DFT results

[DFT-HSE06] Hf2Nb2C3 [C2/m], (001) surface, 5.3 Å film: calculated band gap E_g = 0.00 eV
[DFT-HSE06] monoclinic CoAu5InSn [#6]: calculated band gap E_g = 0.00 eV
[r²SCAN+rVV10] tetragonal Ta2Co [#140]: calculated band gap E_g = 0.00 eV; vs observed: band gap = 0 eV (C16, a metal, no gap)
[DFT-HSE06] tetragonal ScZrTe(001) surface [#129], 7.9 Å film: calculated band gap E_g = 0.00 eV
[HSE12] hexagonal Ru4Rh3(0001) surface [#176], 4.3 Å film: calculated band gap E_g = 0.00 eV
[DFT (LDA)] monoclinic MgCdZn2Se3S [#8]: calculated band gap E_g = 1.22 eV
[HSE03] cubic Cs2GeBr6 [#225]: calculated band gap E_g = 1.95 eV
[DFT-r2SCAN] cubic In3Sn(111) surface [#221], 10.8 Å film: calculated band gap E_g = 0.00 eV; vs observed: bulk In3Sn (I4/mmm): band gap = 0 eV (a metal, no gap)
[TM] monoclinic Hf4ZrSe10 [#12], sheet, 1 layer: calculated band gap E_g = 0.69 eV
[HISS] monoclinic PtAg2(100) surface [#10], 13.8 Å film: calculated band gap E_g = 0.00 eV
[DFT-HSE06] trigonal WMoC(10-10) surface [#164], 7.9 Å film: calculated band gap E_g = 0.00 eV
[DFT-PBEsol] HgAlSCl [P3m1], (11-20) surface, 5.4 Å film: calculated band gap E_g = 2.52 eV